Simulation summary

Crystal, Symmetry, Method, Result
Gd3AlO, Pm-3m, r2SCAN, one-dimensional rms displacement of Gd atoms at 0 K 0.035 angstrom; one-dimensional rms displacement of Al atoms at 0 K 0.058 angstrom; one-dimensional rms displacement of O atoms at 0 K 0.055 angstrom
NaAlH₄, #88, r2SCAN, one-dimensional rms displacement of Na atoms at 0 K 0.077 angstrom; one-dimensional rms displacement of Al atoms at 0 K 0.064 angstrom; one-dimensional rms displacement of H atoms at 0 K 0.151 angstrom
LaPd, #63, r2SCAN, one-dimensional rms displacement of La atoms at 0 K 0.041 angstrom; one-dimensional rms displacement of Pd atoms at 0 K 0.047 angstrom
Rb2PtH4, P42/mnm, r2SCAN, one-dimensional rms displacement of Rb atoms at 0 K 0.057 angstrom; one-dimensional rms displacement of Pt atoms at 0 K 0.042 angstrom; one-dimensional rms displacement of H atoms at 0 K 0.152 angstrom
Bi₆SeO₁₂, #148, r2SCAN, one-dimensional rms displacement of Bi atoms at 0 K 0.032 angstrom; one-dimensional rms displacement of Se atoms at 0 K 0.035 angstrom; one-dimensional rms displacement of O atoms at 0 K 0.063 angstrom
Sc₂IrO₆, #136, r2SCAN, one-dimensional rms displacement of Sc atoms at 0 K 0.042 angstrom; one-dimensional rms displacement of Ir atoms at 0 K 0.025 angstrom; one-dimensional rms displacement of O atoms at 0 K 0.055 angstrom
TiVO₄, #12, r2SCAN+U, one-dimensional rms displacement of Ti atoms at 0 K 0.039 angstrom; one-dimensional rms displacement of V atoms at 0 K 0.037 angstrom; one-dimensional rms displacement of O atoms at 0 K 0.057 angstrom
Sr₃GeO₅, #130, r2SCAN, one-dimensional rms displacement of Sr atoms at 0 K 0.042 angstrom; one-dimensional rms displacement of Ge atoms at 0 K 0.036 angstrom; one-dimensional rms displacement of O atoms at 0 K 0.063 angstrom
Nb₃Se₄, #176, r2SCAN, one-dimensional rms displacement of Nb atoms at 0 K 0.035 angstrom; one-dimensional rms displacement of Se atoms at 0 K 0.038 angstrom
SrMgSe₂, #166, r2SCAN+rVV10, one-dimensional rms displacement of Sr atoms at 0 K 0.043 angstrom; one-dimensional rms displacement of Mg atoms at 0 K 0.065 angstrom; one-dimensional rms displacement of Se atoms at 0 K 0.043 angstrom
VO2(M1), P21/c, r2SCAN+U, one-dimensional rms displacement of V atoms at 0 K 0.040 angstrom; one-dimensional rms displacement of O atoms at 0 K 0.054 angstrom
Y₂CrSbO₇, #74, r2SCAN+U, one-dimensional rms displacement of Y atoms at 0 K 0.038 angstrom; one-dimensional rms displacement of Cr atoms at 0 K 0.035 angstrom; one-dimensional rms displacement of Sb atoms at 0 K 0.027 angstrom; one-dimensional rms displacement of O atoms at 0 K 0.053 angstrom
Sr₆HoSc(BO₃)₆, #148, r2SCAN, one-dimensional rms displacement of Sr atoms at 0 K 0.041 angstrom; one-dimensional rms displacement of Ho atoms at 0 K 0.032 angstrom; one-dimensional rms displacement of Sc atoms at 0 K 0.040 angstrom; one-dimensional rms displacement of B atoms at 0 K 0.053 angstrom; one-dimensional rms displacement of O atoms at 0 K 0.060 angstrom
layered Li₂MnO₃, #12, r2SCAN+U, one-dimensional rms displacement of Li atoms at 0 K 0.085 angstrom; one-dimensional rms displacement of Mn atoms at 0 K 0.034 angstrom; one-dimensional rms displacement of O atoms at 0 K 0.051 angstrom
beta-Y(BH₄)₃, -, r2SCAN, one-dimensional rms displacement of Y atoms at 0 K 0.041 angstrom; one-dimensional rms displacement of B atoms at 0 K 0.077 angstrom; one-dimensional rms displacement of H atoms at 0 K 0.149 angstrom
AgZnGaSe₃, #8, r2SCAN+rVV10, one-dimensional rms displacement of Ag atoms at 0 K 0.054 angstrom; one-dimensional rms displacement of Zn atoms at 0 K 0.050 angstrom; one-dimensional rms displacement of Ga atoms at 0 K 0.045 angstrom; one-dimensional rms displacement of Se atoms at 0 K 0.044 angstrom